According to DFT-HSE06, an O vacancy decorated with 2 H atoms in the interfacial region of SiO2 on the polar faces of GaN (1.4 Å into the amorphous SiO2 from interface 2, the N face, (000-1), of GaN against SiO2) (remark: one site in one model; the passivant doesn't stay bonded at the defect; a nearby site is lower; a lower state of another sort isn't counted; includes a wider rearrangement of the stack; this method missed its lab check) has a thermodynamic charge-state transition energy (+4/+2) from the valence band top of GaN of 1.11 eV. At the DFT-r2SCAN level, interstitial H near the interface of HfO2 on GaN(0001) (4.6 Å into the amorphous HfO2 from interface 2, the N face, (000-1), of GaN against HfO2, bonded to 1 O at charge +1, bonded to 3 Hf at charge -1) (remark: one site in one model; a metastable level in HSE06; the H stays a proton, with its electrons on the stack's own atoms; not converged with the cell's size; the same calculation in HSE06 missed its lab check) shows a thermodynamic charge-state transition energy (0/-1) from the valence band top of GaN of 1.22 eV.